Calculations on a surface Co atom (bonded to 7 Si, and to Al of the adsorbate; 0.6 Å below the adsorbate-free surface's top heavy atom) beside reacted AlMe2(OiPr) (split into C4H10AlO (on Co and Si) and CH3 (on Si)) on CoSi2(111) (bare, Si-Co-Si termination) (θ = 0.91 nm⁻²) with PBEsol ΔSCF on r²SCAN+rVV10 geometries (remark: its lab check passed, but had no case like this; its calibration, in a metal, may not carry over; other products may be lower) yield a Co 2p3/2 core-level binding energy relative to E_F (calibrated against one experimental peak) of 778.57 eV.

Calculations on a surface Co atom (bonded to 9 Co, and to O of the adsorbate; 0.1 Å above the adsorbate-free surface's top heavy atom; one of 4 alike) beside reacted H2O2 (split into 2 × OH (on Co)) on bare Co(0001) (coverage 1.19 per nm²) with PBEsol ΔSCF on r²SCAN+rVV10 geometries (remark: its calibration, in a metal, may not carry over; other products may be lower; about the mean of a spin-split line) yield a Co 2p3/2 core-level binding energy relative to E_F (calibrated against one experimental peak) of 778.19 eV.

With r²SCAN ΔSCF on r²SCAN+rVV10 geometries, we obtain for a Co atom (in C5H5Co; bonded to 5 C, and to 3 Si of the surface) of the adsorbed product of the step Si-H* + CoCp2 → Si-Co(C5H5)* + CpH on (2×1)-reconstructed Si(100) surface with each dimer atom capped by one H (θ = 0.85 nm⁻²) (remark: its lab check passed, but had no case like this; its calibration, in a metal, may not carry over; the product may have lower forms; about the mean of a spin-split line; less sure for a transition metal in a compound) a Co 2p3/2 BE (vs. E_vac of the adsorbate-free surface, one-point calibration to experiment) of 783.76 eV.

With PBEsol ΔSCF on r²SCAN+rVV10 geometries, we obtain for a Co atom (in a molecule with no bond to the surface; bonded to 5 C and Co; one of 2 alike) of intact adsorbed dicobalt hexacarbonyl tert-butylacetylene on amorphous SiO2 with 4.1 Si-CH3 per nm² (coverage 0.69 per nm²) (remark: its lab check passed, but had no case like this; one small patch, and a learned potential made the glass; its calibration, in a metal, may not carry over; less sure for a transition metal in a compound) a Co 2p3/2 BE (vs. E_vac of the adsorbate-free surface, one-point calibration to experiment) of 785.88 eV.